Calculated properties

When Bi₂Ca₃Te₆ (space group R3̄m) (carriers: electrons, per-atom: 0.05) is calculated with r²SCAN, the superconducting temperature with 0.05 electrons per atom in r2SCAN is 2.8 K, the superconducting temperature by anisotropic theory with 0.05 electrons per atom in r2SCAN is 3.6 K, the electron-phonon coupling λ with 0.05 electrons per atom in r2SCAN is 0.77 and the logarithmic mean energy of the phonons that couple with 0.05 electrons per atom in r2SCAN is 5.9 meV. When CoFeNi₂(001) (space group P4₂/mmc) is calculated with r²SCAN, the surface energy is 2.6 J/m². When RbKPdP2 (space group Cmc21) is calculated with r²SCAN+rVV10, the shear modulus is 26 GPa and the Young's modulus is 66 GPa. When AlBaGaO₄ (space group P2₁) is calculated with r²SCAN, the volume is 15 Å³ per atom. We ran HSE on BaGe₄O₉ (space group P321) and found that its calculated band gap is 5.2 eV. When CaMnO₃ (space group R3̄) is calculated with r²SCAN+U with independent particles and r²SCAN+U's gap, at 589 nm, the birefringence at 589 nm, if that lies below the direct gap is 0.257 and the refractive index at 589 nm, if that lies below the direct gap is 2.61. We ran r²SCAN on MoO₆Pb₃(310) (space group Cmc2₁) and found that its surface energy is 0.2 J/m². We ran r²SCAN on β-NNbO and found that its density is 6.35 g/cm³, its energy above competing phases is -68 meV/atom and its cohesive energy is 6.66 eV/atom. We ran r²SCAN on NbO₄Sb (space group C2/c) and found that its density is 5.84 g/cm³, its energy above competing phases is 107 meV/atom and its cohesive energy is 5.58 eV/atom. In experiments on NbO4Sb (stibiocolumbite, Pna21), the density is 5.68 g/cm³ (calculated from unit cell, X-ray). We ran r²SCAN on Tb2ScNi6Al9 (space group P6/mmm) (remark: 4f moments left out) and found that its magnetic moment is 0.0 μB per atom. When Cs₂NaNiPd₂RhTe₆ (space group C2/m) (temperature: 300, bands: hse06, carriers: holes, doping: 19) is calculated with r²SCAN's bands fitted to HSE06's (with spin-orbit coupling), the band gap of the bands used, in HSE06 with spin-orbit coupling is 0.95 eV. When Mo₂O₉SbY (space group C2/c) is calculated with r²SCAN, the density is 4.48 g/cm³, the energy above competing phases is -6 meV/atom and the cohesive energy is 5.73 eV/atom. We ran r²SCAN on Ag₂MgSnTe₄ (space group I4̄2m) (temperature: 300) and found that its lattice thermal conductivity along c at 300 K by the Boltzmann equation in r2SCAN is 1.04 W/(m K). When Ga₆Mg₅O₁₄ (space group C2/m) is calculated with r²SCAN, the density is 5.02 g/cm³, the energy above competing phases is 46 meV/atom and the cohesive energy is 5.05 eV/atom. We ran AMSET without the carriers' screening of phonons (r²SCAN's bands fitted to HSE06's, with spin-orbit coupling) on marcasite-type RuAs2 (space group Pnnm) and found that its mobility of electrons at 600 K by AMSET is 47 cm²/(V s), its peak power factor with electrons at 600 K by AMSET is 27.7 μW/(cm K²), its Seebeck coefficient with 10¹⁹ electrons per cm³ at 600 K by AMSET is -387 μV/K, its peak figure of merit with electrons at 600 K for an assumed lattice is 0.93, its mobility of electrons at 600 K by AMSET along the second-best axis is 58 cm²/(V s) and its rate at which polar phonons scatter electrons in the pure crystal at 600 K is 55.8 per ps. When AgAl₂KTe₄ (space group I4₁/acd) is calculated with r²SCAN, the formation energy is -0.6 eV per atom.